Task: estimate the PET-OMAD-S (machine-learned potential) result for Al1 Mo3 Ta1 Zr3 (R3, #146).
Answer: incompressibility 149 GPa

Task: estimate the HSEsol result for Pt1 Si2 Zr1 (R-3m, #166).
Answer: incompressibility 172 GPa

Q: What does PBEsol give for B1 In3 N2 P2 (P-4m2, #115)?
A: The incompressibility is 116 GPa.

Q: What does PET-OMat-S+D3(BJ) (machine-learned potential) give for As1 Ba1 Rb1 (P4/nmm, #129)?
A: The incompressibility is 18 GPa.